{"formula": "MoCrIr6", "sg": "P-6m2", "xc": "r2SCAN meta-GGA", "local magnetic moment on Mo [μ_B]": 0.04, "local magnetic moment on Cr [μ_B]": 2.26}
{"formula": "ZnCoF6", "sg": "P-31c", "xc": "r2SCAN+U", "average Bader volume of Zn [Å3]": 8.4, "average Bader volume of Co [Å3]": 6.2, "average Bader volume of F [Å3]": 12.3}
{"formula": "Ag2CdGeTe4", "sg": "I-4", "xc": "r2SCAN+rVV10 shifted to the HSE06 gap", "calculated absorption onset relative to the band gap [eV]": 0.07, "energy at which direct absorption first reaches 10 per micrometre [eV]": 1.62, "direct absorption coefficient at 589 nm [per μm]": 28, "ideal PCE at 0.5 μm absorber thickness (direct transitions only) [%]": 25.2}
{"formula": "AmB4O7", "sg": "Pmn2_1", "xc": "r2SCAN meta-GGA", "DOS effective mass m_d* of the conduction band [m₀]": 0.62, "electron effective density of states (Nc) at 300 K [per cm³]": 1.2e+19, "energy separation to the next conduction band of the same spin [eV]": 0.41, "energy separation to the opposite-spin conduction band minimum [eV]": 0.91, "hole DOS effective mass [m₀]": 19, "VB effective density of states at 300 K [per cm³]": 2.1e+21}
{"formula": "Hf2Rh3Sn", "sg": "P-3m1", "xc": "r2SCAN meta-GGA", "C_abs/V of a small sphere in water (400–700 nm) [μm²/μm³]": 11, "C_abs/V of a small sphere in water (700–1350 nm) [μm²/μm³]": 8.1}
{"formula": "CaPdF4", "sg": "P2_1/c", "xc": "r2SCAN meta-GGA", "largest sphere-integrated spin magnetisation [μ_B]": 1.39, "average spin splitting in the highest 1 eV of occupied states [eV]": 0.023, "average spin splitting in the lowest 1 eV of unoccupied states [eV]": 0.009, "relative energy of the lowest-lying non-altermagnetic spin structure (lowest altermagnet taken as zero) [meV per magnetic atom]": 0.0}
{"formula": "Li2TiS3", "sg": "C2/m", "xc": "r2SCAN meta-GGA", "mean atomic volume [Å^3/atom]": 16.4}
{"formula": "Y5SnTe4", "sg": "I4/m", "xc": "r2SCAN+rVV10", "reflectivity at 450 nm [%]": 30, "reflectivity at 550 nm [%]": 34, "reflectivity at 633 nm [%]": 30, "reflectivity at 650 nm [%]": 29}
{"formula": "KNaY2F8", "sg": "Pmmm", "xc": "HSE06 hybrid DFT", "calculated E_g (direct) [eV]": 9.35, "calculated SOC-corrected band gap [eV]": 8.95}
{"formula": "Ac6CdGe2S14", "sg": "P3", "xc": "r2SCAN+rVV10", "minimum germanium–sulfur bond distance d_min [Å]": 2.18, "minimum cadmium–sulfur bond distance d_min [Å]": 2.74, "minimum actinium–sulfur bond distance d_min [Å]": 2.98}
{"formula": "Rb3K3Te2S4", "sg": "P-62m", "xc": "r2SCAN+rVV10", "NN S–S separation [Å]": 2.14, "NN Te–Te separation [Å]": 2.78, "minimum potassium–sulfur bond distance d_min [Å]": 3.14, "minimum rubidium–sulfur bond distance d_min [Å]": 3.46}
{"formula": "YNiGa", "sg": "P-62m", "xc": "r2SCAN meta-GGA", "reflectivity at 450 nm [%]": 50, "reflectivity at 550 nm [%]": 56, "reflectivity at 633 nm [%]": 52, "reflectivity at 650 nm [%]": 51}
{"formula": "La2OS2", "sg": "P2_1/c", "xc": "r2SCAN meta-GGA", "bulk-to-shear modulus ratio": 2.24, "longitudinal sound velocity [km s⁻¹]": 4.97, "sound velocity v_T (shear mode) [km s⁻¹]": 2.63, "mean sound speed [km s⁻¹]": 2.94, "Debye temperature [K]": 308, "minimum lattice thermal conductivity [W/(m·K)]": 0.71}
{"formula": "Sc5Mg4Ti", "sg": "P4/mmm", "xc": "r2SCAN meta-GGA", "C_abs/V of a small sphere in water (400–700 nm) [μm²/μm³]": 22, "C_abs/V of a small sphere in water (700–1350 nm) [μm²/μm³]": 6.3}
{"formula": "Ag2Zn2Ga", "sg": "P4/mbm", "xc": "r2SCAN meta-GGA", "C_abs/V of a small sphere in water (400–700 nm) [μm²/μm³]": 7.8, "C_abs/V of a small sphere in water (700–1350 nm) [μm²/μm³]": 1.6}
{"formula": "Zr6CoPt2", "sg": "Amm2", "xc": "r2SCAN meta-GGA", "Zr 4d projected DOS at the Fermi level (states/eV per Zr atom)": 0.95, "Co 3d projected DOS at the Fermi level (states/eV per Co atom)": 0.46, "Pt 5d projected DOS at the Fermi level (states/eV per Pt atom)": 0.21}
{"formula": "Sc2Zn2Sn", "sg": "P4/mbm", "xc": "r2SCAN meta-GGA", "Im ε_inter at ħω = 3 eV": 13, "Im ε_inter at ħω = 5 eV": 10}
{"formula": "K2ZnGeO4", "sg": "Pca2_1", "xc": "r2SCAN meta-GGA", "energy separation between the two highest valence bands [eV]": 0.00}
{"formula": "V3MnFe2", "sg": "P4/mmm", "xc": "r2SCAN meta-GGA", "color coordinate L*": 75, "CIE a*": 1, "color parameter b*": -2, "CIE 1976 a,b chroma": 2}
{"formula": "RaThSb2", "sg": "R-3m", "xc": "r2SCAN+rVV10", "average Bader volume of Ra [Å3]": 34.3, "average Bader volume of Th [Å3]": 26.1, "average Bader volume of Sb [Å3]": 47.8}
{"formula": "Ca3P6O6N8", "sg": "P-3", "xc": "r2SCAN meta-GGA", "number of 3p electrons per phosphorus atom in filled states": 1.4, "phosphorus 3p band centre (filled states only, valence band top at zero) [eV]": -6.72, "number of 2p electrons per oxygen atom in filled states": 5.1, "oxygen 2p band centre (filled states only, valence band top at zero) [eV]": -3.59, "number of 2p electrons per nitrogen atom in filled states": 4.5, "nitrogen 2p band centre (filled states only, valence band top at zero) [eV]": -3.79}
{"formula": "MoPt6Ag", "sg": "P4/mmm", "xc": "r2SCAN meta-GGA", "mean atomic volume [Å^3/atom]": 15.4}
{"formula": "Ra4SnI4", "sg": "C2/m", "xc": "r2SCAN+rVV10", "average Bader volume of Ra [Å3]": 37.2, "average Bader volume of Sn [Å3]": 67.9, "average Bader volume of I [Å3]": 54.6}
{"formula": "Ag2Ga2Bi", "sg": "P4/mbm", "xc": "r2SCAN meta-GGA", "free-carrier plasma energy without interband screening [eV]": 6.60, "lowest bare plasma energy over all polarisations [eV]": 6.19, "position of the lowest plasmon resonance [eV]": 11.06, "Q_LSP (−ε′/ε″) at 633 nm": 1.2, "total solar absorptance of an opaque surface [%]": 19, "visible transmittance T_vis at a film thickness of 10 nm [%]": 15}